Computed values

Q: What does r2SCAN0 give for C3Si3N8 in P-6?
A: The theoretical minimum direct energy gap is 4.927 eV.

Q: What does LDA give for Zr2S3Se in Pm?
A: The theoretical minimum direct energy gap is 0.809 eV.